Task: estimate the WC result for L12 AuCu3 (Pm-3m, No. 221).
Answer: D(E) averaged from about 0.2 eV below to about 0.2 eV above EF 0.266 states/eV per atom and average electron speed at the Fermi level 8.551 10⁵ m/s

Q: What does HISS give for CaZnO2 (P3121)?
A: The theoretical lowest direct bandgap is 4.862 eV.

Task: estimate the DFT (LDA) result for Pt substituting for W in D019 WIr3 (P63/mmc) (1 in 6).
Answer: D(E) averaged from about 0.4 eV below to about 0.4 eV above EF 0.704 states/eV per atom

Q: What does DFT (PBEsol) give for SrPd2InSn (P4/nmm)?
A: The formation energy per atom is -0.69 eV atom⁻¹.

Task: estimate the vdW-DF-cx result for Rh substituting for Co in a sheet of AuCoF6 (1 in 4).
Answer: CBM depth below vacuum 7.49 eV

Q: What does EAM (force field) give for Pt3Pd2 (I4/mmm)?
A: The lowest ω_opt(Γ) (< 0 if imaginary) is 62.25 cm-1.

Q: What does DFT (PBEsol) give for I substituting for Cl (site 2 of 3) in TcCl3 (R-3m) (1 in 18)?
A: The theoretical largest energy gap near the Fermi level is 0.733 eV and the theoretical energy separation between the highest filled and lowest empty states is 0.733 eV.

Q: What does hybrid DFT (HSE06) give for an Y2Pd2Ga(101) slab (P4/mbm, No. 127) (11.5 Å slab)?
A: The WF is 3.13 eV.

Task: estimate the DFT (r2SCAN) result for a neutral Sn vacancy (site 2 of 2) in SnSiGe2 (C222) (24-atom cell, from the pure elements).
Answer: energy of formation 2.74 eV

Q: What does DFT (r2SCAN) give for the (100) surface of BaMgBi2 (P4/nmm) (4.7 Å film)?
A: The CBM depth below vacuum is 2.85 eV.

Task: estimate the hybrid DFT (HSE06) result for a neutral Al vacancy in Ga3AlAsSb3 (P1) (32-atom cell, from the pure elements) (remark: doubtful: it includes the strain energy of another functional's geometry).
Answer: energy of formation 2.99 eV

Task: estimate the HSE06@PBE result for a 2D sheet of GeSb2SeTe3 (Pm, No. 6) (1 monolayer) (remark: doubtful).
Answer: CBM depth below vacuum 4.80 eV

Task: estimate the HISS result for Ba3ZnN2O (P4/mmm).
Answer: theoretical electronic band gap 1.62 eV

Task: estimate the PET-OMat-S (machine-learned potential) result for a neutral Ga_i center in Ca2Ga7Ge (P-4m2, No. 115) (30-atom host supercell, chemical potentials taken from the elemental phases).
Answer: energy of formation 1.67 eV

Q: What does DFT (r2SCAN) give for a Cu2ZnCl4(101) slab (I-42m, No. 121) (9.5 Å slab)?
A: The surface formation energy is 0.12 J m-2.

Q: What does PBEsol+DMFT give for Al substituting for Fe (site 1 of 4) in Fe7Co (P4/mmm) (1 in 28)?
A: The maximum PM-phase persistent d-shell moment is 1.802 μ_B and the largest instantaneous d-shell moment m_inst is 2.356 μ_B.

Task: estimate the DFT (PBEsol) result for a neutral V_In center in Au9CuIn2 (P4/mmm, No. 123) (calculated in a cell of 24 atoms).
Answer: D(E) averaged from about 0.4 eV below to about 0.4 eV above EF 0.315 states/eV per atom

Task: estimate the DFT (r2SCAN) result for a neutral H interstitial in Nb3W5 (Im-3m) (32-atom cell).
Answer: maximum host-atom displacement Δr_max 0.061 Å

Task: estimate the DFT (PBEsol) result for the (001) surface of AgSbS2 (P2/c) (10.8 Å film).
Answer: VBM depth below vacuum 5.29 eV

Q: What does hybrid DFT (HSE06) give for a Bi_Se center (site 1 of 3) in Cd3HgSe4 (Pmn2_1, No. 31) (1 in every 16 substituted) (remark: doubtful: it includes the strain energy of another functional's geometry)?
A: The substitution energy is 2.80 eV.

Q: What does DFT (r2SCAN) give for a neutral Te_Cd center (site 3 of 3) in PbCd3Se2Te2 (Pm, No. 6) (32-atom host supercell, chemical potentials taken from the elemental phases)?
A: The energy of formation is 2.19 eV.

Q: What does r2SCAN-L give for a neutral V_Te center in Sc6CuTe2 (P-62m, No. 189) (calculated in a cell of 27 atoms)?
A: The D(E) averaged from about 0.4 eV below to about 0.4 eV above EF is 1.222 states/eV per atom.

Q: What does DFT (r2SCAN) give for ZrSnSSe3 (Pm, No. 6)?
A: The theoretical electronic band gap is 0.96 eV.

Task: estimate the DFT (PBEsol) result for a (10-10) film of HfAgZn (about 13 Å thick (on the ordered crystal's own axes), with Au for the outermost Ag).
Answer: WF 4.26 eV

Task: estimate the r2SCAN+D3(BJ) result for a neutral V_Se center (next to 1 Sn and 2 Ta) in TaSn3S4Se4 (P2/m, No. 10) (24-atom host supercell, chemical potentials taken from the elemental phases).
Answer: energy of formation 1.82 eV

Task: estimate the DFT (r2SCAN) result for a Cu2CdGeS3Te(010) slab (Cm, No. 8) (4.0 Å slab).
Answer: CBM depth below vacuum 4.17 eV

Task: estimate the DFT (PBEsol) result for La3AuAg3 (Imm2, No. 44).
Answer: formation energy per atom -0.36 eV atom⁻¹

Q: What does DFT (r2SCAN) give for V6RhNi (Pm-3, No. 200)?
A: The average volume per atom is 12.9 Å³/atom.

Task: estimate the hybrid DFT (HSE06) result for ScNi2Pt2Au (Imm2, No. 44) (remark: doubtful: the cell and its end members may not have kept one structure).
Answer: formation energy referenced to the F-43m phases of ScNi4Au and ScPt4Au -77.37 meV/atom

Task: estimate the r2SCAN+SOC result for In4GaAs4Sb (I-4m2, No. 119).
Answer: theoretical electronic band gap 0.00 eV

Task: estimate the DFT (r2SCAN) result for a neutral O_i center in CuF3 (copper(III) fluoride) (P6_322, No. 182) (in the copper-rich limit, using a cell of 24 atoms) (remark: doubtful).
Answer: energy of formation -0.21 eV

Q: What does DFT (PBEsol) give for Ta substituting for Mo in IrMoO5 (Amm2) (1 in 4) (remark: doubtful: the average over energy may be far from the value at the Fermi level itself, and can even change the other way)?
A: The D(E) averaged from about 0.4 eV below to about 0.4 eV above EF is 0.271 states/eV per atom.